Simulation summary

When CdHg5Te6 in No. 157 is calculated with MVS, the mh* (harmonic average over directions) is 0.248 m_e.
We ran hybrid DFT (HSE06) on Au_Nb in monoclinic AlNbO4 (sublattice concentration 1/6) (remark: doubtful: two programs disagree under PBEsol) and found that its ΔE_sub is 13.47 eV.
We ran GFN1-xTB (tight binding) on V_Se^{×} (site 2 of 7) in NbW3SSe7 in No. 6 (calculated in a cell of 24 atoms) and found that its DOS near EF (about ±0.4 eV) is 0.501 states/eV per atom.
When S_O in SrLa2O4 in No. 227 (sublattice concentration 1/16) is calculated with hybrid DFT (HSE06), the a-axis length is 10.39 angstrom, the average bond length at the dopant site (4 nearest neighbors) is 2.827 angstrom and the change in cell volume per atom is 2.718 %.
We ran vdW-DF3-opt2 on SnAg2InBi in P3m1 (remark: doubtful: it includes the strain energy of another functional's geometry) and found that its enthalpy of formation is 0.05 eV/atom.
When Ta2Fe3Ga in No. 194 is calculated with DFT (r2SCAN), the DOS near EF (about ±0.4 eV) is 0.669 states/eV per atom, the spin polarization near EF is 47.00 % and the maximum local spin moment is 2.083 Bohr magnetons.
When Fe_Cu (site 1 of 5) in Co3Ni2Cu5 in No. 156 (with 20% iron) is calculated with DFT (r2SCAN), the a-axis length is 2.493 angstrom, the c-axis length is 20.67 angstrom, the average bond length at the dopant site (12 nearest neighbors) is 2.537 angstrom and the change in cell volume per atom is 0.675 %.
We ran DFT (r2SCAN) on the (100) surface of Ta2Ru5As in Pbam (5.4 Å film) and found that its ⟨dNN⟩ is 2.532 angstrom, its z_max − z_min of the slab's atomic positions is 4.227 angstrom and its shortest interatomic distance d_min is 2.456 angstrom.
We ran DFT (PBEsol) on Sc4IrCu2Al in No. 166 and found that its min. optical phonon freq. at Γ (imag. as negative) is 72.90 1/cm.
When Ta_Sn in rock-salt SnTe (sublattice concentration 1/16) is calculated with HISS (remark: doubtful), the computed widest gap in the density of states around EF is 0.421 eV and the computed HOMO-LUMO energy gap ΔEHL is 0.421 eV. As measured, undoped SnTe (NaCl type, Fm-3m) has a band gap of 0.18 eV (300 K).
When a sheet of W2S2SeTe in Cm (2 layers) is calculated with r²SCAN+D3(BJ), the me* is 0.42 m_e.
We ran DD-RSH-CAM on a neutral Cl vacancy in RbCdIrCl6 in P312 (27-atom cell) and found that its computed widest gap in the density of states around EF is 5.137 eV, its computed HOMO-LUMO energy gap ΔEHL is 5.137 eV, its net magnetic moment of the simulation cell (spin only) is 1 Bohr magnetons and its maximum local spin moment is 0.702 Bohr magnetons.